Simulation summary

| formula | case | theory | remark | result |
|---|---|---|---|---|
| amorphous SiO2 surface carrying 4.1 × 10¹⁴ OH/cm² | band of the bend of OH bonded to Si (mixed with the motion of the slab's own bonds; the 3rd highest in wavenumber of 3 such; one mode per cell) at the reacting site before the step O-H* + SiMe2(NMe2)2 → O-SiMe(NMe2)2* + CH4, 1.5 nm² per periodic cell | DFT (PBEsol) | not checked against measurements; one small patch, and a learned potential made the glass; less sure, as it couples to atoms that were held; rough, from few k-points | in-plane IR intensity per cell (x + y) 360 km/mol |
| β-Si3N4(0001) functionalized with NH2 at 6.0/nm² and NH at 6.0/nm² | band of the antisymmetric Si-N stretch of NH2 bonded to two Si (mixed with the bend of NH bonded to two Si; 2 modes per cell) at the reacting site after the step N-MoF5* + N2H4 → N-MoF4(NHNH2)* + HF (earlier: MoF6 binds at N-H and loses F as HF; one surface proton had also moved), 1.5 nm² per periodic cell | rev-vdW-DF2 | not checked against measurements; the product may have lower forms; less sure, as it couples to atoms that were held | surface-normal component of the infrared intensity per cell 4.6 km/mol |
| H/Si(110) (H-capped everywhere but the reacting site) | band of the Ge-Si stretch of SiH bonded to two Cl and Ge (one mode per cell) at the reacting site after the step SiHCl3(g) → SiHCl2* + Cl* (at two bonded surface atoms (bare Ge and bare Ge)), 1.3 nm² per periodic cell | rev-vdW-DF2 | not checked against measurements; the product may have lower forms | surface-normal component of the infrared intensity per cell 0.0 km/mol |